DFT results

crystal & space group & functional & result \\
\hline
Hg(HF₂)₂ & Fddd & r2SCAN shifted to the HSE06 gap & index of refraction along a at a wavelength of 589 nm 1.59; refractive index nb at 589 nm 1.58; refractive index nc at 589 nm 1.53 \\
BiSc₂MoO₈ & Cmmm & DFT-r2SCAN & 4d orbital population per Mo atom (occupied states) 3.3; DOS-weighted average of E − EF over occupied Mo 4d states -5.17 eV; 2p orbital population per O atom (occupied states) 4.9; DOS-weighted average of E − EF over occupied O 2p states -3.30 eV \\